Computed values

BrCl<sub>3</sub>Cs<sub>2</sub>Ge (I4mm, #107); PBEsol; m<sub>e</sub>* 0.24 m₀
ScOBr (Pmmn); rev-vdW-DF2; m<sub>e</sub>* 1.58 m₀
AlMg<sub>2</sub>O<sub>6</sub>V (R3, #146); WC; m<sub>e</sub>* 1.82 m₀
Al<sub>2</sub>Cu<sub>4</sub>GaInS<sub>8</sub> (Amm2, #38), uniaxial strain ∥ [100]: +2%, transverse dimensions constant; r2SCAN; m<sub>e</sub>* 0.21 m₀
C14H14F2N2OZn (P-1); rVV10; m<sub>e</sub>* 2.95 m₀
PbZrO3 (Amm2), -0.75% uniaxial strain along [001]; PBEsol; m<sub>e</sub>* 0.34 m₀
Pb3ZrTiSnO9 (Cm), -1.5% biaxial strain in the (010) plane, other dimensions held; AM05; m<sub>e</sub>* 0.34 m₀
Ga<sub>2</sub>Se<sub>6</sub>Zn<sub>3</sub> (R3, #146), +1% isotropic strain within the (10-10) plane; r2SCAN; m<sub>e</sub>* 0.17 m₀
C<sub>6</sub>H<sub>12</sub>N<sub>2</sub>S<sub>4</sub> (P-1, #2), pressure: 1 GPa; rVV10 (remark: doubtful); m<sub>e</sub>* 0.52 m₀
AlInTe<sub>2</sub> (I-42d, #122); r2SCAN; m<sub>e</sub>* 0.36 m₀
C16H8S3 (P212121); rVV10 (remark: doubtful: the cell isn't fully relaxed); m<sub>e</sub>* 3.46 m₀
B<sub>3</sub>Ca<sub>5</sub>FO<sub>9</sub> (Cm, #8), [100]–[010] shear strain: +6.75%; MS1; m<sub>e</sub>* 0.57 m₀
AlNaSe<sub>2</sub> (I-42d, #122); r2SCAN; m<sub>e</sub>* 0.24 m₀
Ge<sub>2</sub>SSe<sub>3</sub> (Cm, #8); r2SCAN+rVV10; m<sub>e</sub>* 0.52 m₀
H<sub>2</sub>O<sub>6</sub>P<sub>2</sub>Zr (P-3m1, #164), -0.8% isotropic strain within the (0001) plane; r2SCAN+D3(BJ); m<sub>e</sub>* 1.13 m₀
O (C2/m), at 4.5 GPa; r2SCAN+D3(BJ) (remark: doubtful); m<sub>e</sub>* 1.25 m₀
Pb3In4O9 (R32); LAK; m<sub>e</sub>* 0.60 m₀
defect chalcopyrite HgGa2Se4 (I-4); GLLB-SC; m<sub>e</sub>* 0.14 m₀
Mg<sub>4</sub>S<sub>5</sub>Zn (R3m, #160); mTASK; m<sub>e</sub>* 0.35 m₀
Hf<sub>2</sub>O<sub>8</sub>TiZr (Pmm2, #25); PBEsol; m<sub>e</sub>* 1.25 m₀
C18H14N2O2Te2 (P21/c); optB88-vdW; m<sub>e</sub>* 4.16 m₀
CuAg2VS3Se (Cm); vdW-DF3-opt2 (remark: doubtful); m<sub>e</sub>* 1.95 m₀
RaMgSbH (P3m1); r2SCAN+SOC; m<sub>e</sub>* 0.29 m₀
Ag<sub>2</sub>HfO<sub>6</sub>W (R3, #146); PBEsol; m<sub>e</sub>* 1.03 m₀
S<sub>12</sub>WY<sub>6</sub> (R-3, #148), -2.4% isotropic strain within the (0001) plane; r2SCAN; m<sub>e</sub>* 0.78 m₀
NSbSe (P2<sub>1</sub>/c, #14), +2% isotropic strain within the (001) plane; rev-vdW-DF2; m<sub>e</sub>* 0.66 m₀
Ca<sub>2</sub>O<sub>2</sub>Se<sub>2</sub>Zr (I4/mmm, #139); PBEsol; m<sub>e</sub>* 0.61 m₀
Al<sub>2</sub>AuIS<sub>3</sub> (Cm, #8); TASK; m<sub>e</sub>* 0.30 m₀
CaK<sub>2</sub>Se<sub>2</sub> (P-3m1, #164), -0.8% isotropic strain within the (10-10) plane; PBEsol+D3(BJ); m<sub>e</sub>* 0.24 m₀
Cl<sub>2</sub>Sr<sub>2</sub>Te (P-3m1, #164); r2SCAN+rVV10; m<sub>e</sub>* 0.53 m₀
C6H4BrNO (P21/c); rVV10 (remark: doubtful); m<sub>e</sub>* 5.19 m₀
GaO<sub>3</sub>Si (P-31m, #162); r2SCAN; m<sub>e</sub>* 0.40 m₀